Q: What does r²SCAN give for NaGeP in R3m?
A: The cell volume per atom is 21.9 Å^3/atom.

Task: estimate the vdW-DF-cx result for 3R-GaSe.
Answer: net magnetization 0.00 Bohr magnetons per atom

Q: What does Slack's formula on r²SCAN's elastic constants give for NaTa(BO3)2 in R-3?
A: The lattice thermal conductivity estimated with the Slack equation at 300 K is 5.4 W m-1 K-1.

Task: estimate the PBEsol result for Ca2MgCuSb4 in P-4m2.
Answer: density ρ 5.48 g/cm^3 and DOS at E_F 0.50 per eV per atom

Task: estimate the PBEsol, at 300 K with vibrations result for Zn9Mo in R-3m.
Answer: PBEsol volume at 300 K including vibrational effects 14.30 Å^3/atom

Task: estimate the AMSET in r²SCAN with spin-orbit coupling result for MgSe in P6_3/mmc (temperature: 300, carriers: holes, doping: 19).
Answer: Seebeck coefficient calculated with AMSET at 300 K and a hole concentration of 10¹⁹ cm⁻³ 189 uV/K

Q: What does r²SCAN, for the best-conducting or the mean polarisation give for NiS in R3m (remark: above a zero of ε1 at 0.82 eV that is too damped to count)?
A: The lowest plasmon resonance energy (max-conductivity or avg. polarization) is 21.65 eV.

Task: estimate the PBEsol, for the best-conducting or the mean polarisation result for Cr3GeC in Cmcm (wavelength: 633, thickness: 10) (remark: above a zero of ε1 at 0.95 eV that is too damped to count).
Answer: lowest plasmon resonance energy (max-conductivity or avg. polarization) 22.86 eV

Task: estimate the r²SCAN+rVV10 result for LaCuTe2 in P3m1.
Answer: static k value 16.1

Q: What does r²SCAN give for Na2N2O5 in P1?
A: The formation energy per atom is -0.95 eV per atom.

Q: What does r²SCAN give for Tl2WO4 in C2/m?
A: The net magnetization is 0.00 Bohr magnetons per atom.

Task: estimate the r²SCAN result for Sr2NiWO6 in I4/m.
Answer: density ρ 6.99 g/cm^3
When Sr2NiWO6 (tetragonal double perovskite, I4/m) is measured, the density is 6.97 g/cm³ (powder, nanostructure, 292 K, X-ray density, nanocrystalline, 49 nm crystallites, XRD Rietveld refinement).

Q: What does r²SCAN give for Al2PbI2Br6 in C2/m?
A: The optical permittivity ε_opt is 3.49.

Q: What does r²SCAN+rVV10 give for MgSe2 in Pnnm?
A: The effective mass of the large electron polaron is 0.492 m_0, the m_pol* (large hole polaron) is 0.918 m_0, the Fröhlich polaron coupling constant α_e of conduction-band electrons is 0.72, the binding energy of the large electron polaron is 26.8 meV, the hole Fröhlich coupling constant α is 0.96 and the binding energy of the large hole polaron is 35.8 meV.

Q: What does r²SCAN give for SrTl3 in Pm-3m (species: O2)?
A: The energy liberated on incorporation of O2 is 9.22 eV per molecule and the O2 uptake by weight in the first reaction step is 2.3 %.

Q: What does r²SCAN+rVV10 give for YbPd in Pm-3m?
A: The density ρ is 11.38 g/cm^3, the energy relative to competing phases is -40 meV atom⁻¹, the E_coh is 4.18 eV per atom and the DOS at E_F is 2.29 per eV per atom.

Q: What does HSE06 give for ScOI in C2/m?
A: The calculated energy gap is 3.09 eV.

Task: estimate the DD-r²SCANH with spin-orbit coupling result for HgK2I2F2 in I4/mmm.
Answer: calculated energy gap 3.90 eV

Q: What does vdW-DF3-opt2 give for InSnTe in R-3m?
A: The cell volume per atom is 36.3 Å^3/atom.

Q: What does PBEsol give for NaBaPt2P2 in P-6m2?
A: The net magnetization is 0.00 Bohr magnetons per atom.

Q: What does r²SCAN give for Ti2HfN3 in P-3m1?
A: The net magnetization is 0.00 Bohr magnetons per atom.

Task: estimate the r²SCAN+rVV10 result for SnKBr3 in R3c (remark: without LO-TO splitting).
Answer: highest-frequency Γ mode without LO–TO splitting 169 1/cm

Task: estimate the r²SCAN result for ZnLa2BaS5 in I4/mcm.
Answer: relative coherence contribution to the lattice thermal conductivity at 300 K (BTE, r2SCAN) 18 %, κ_ph anisotropy (most conductive over least conductive direction) at T = 300 K in r2SCAN 1.0, lowest directional κ_L at 300 K (r2SCAN) 1.38 W m-1 K-1, mean phonon Γ/ω (r2SCAN, 300 K) 3.4 %, highest principal lattice thermal conductivity (LTC) at 300 K from an r2SCAN phonon BTE calculation 1.40 W m-1 K-1 and Λ_50 at 300 K (phonon BTE, r2SCAN) 18.2 nm

Q: What does DD-RSH-CAM with spin-orbit coupling give for AlCsS2 in C2/c?
A: The calculated energy by which the lowest direct gap exceeds the band gap with the DD-RSH-CAM functional is 0.00 eV.

Q: What does r²SCAN give for CaSiO3-walstromite?
A: The calculated direct band gap is 5.55 eV.

Q: What does linear response in PBEsol give for MgAl3 in Pm-3m?
A: The λ_ep is 0.40.

Q: What does r²SCAN give for MoZr2P2 in P4/mbm?
A: The cell volume per atom is 16.4 Å^3/atom.

Task: estimate the r²SCAN, of the electrons alone, at long wavelengths result for CaLiSb in Pnma.
Answer: refractive index 3.004 and optical birefringence 0.040

Task: estimate the r²SCAN result for KLiCoH5 in Amm2.
Answer: formation energy per atom -0.25 eV per atom

Task: estimate the r²SCAN+rVV10 result for Be2BO5Cl in C2.
Answer: density ρ 2.46 g/cm^3 and E_coh 5.32 eV per atom

Task: estimate the r²SCAN result for Bi3SbTe2Se4 in R3m.
Answer: optical permittivity ε_opt 20.59

Task: estimate the r²SCAN result for CrAgGeS4 in Imma.
Answer: net magnetization 0.00 Bohr magnetons per atom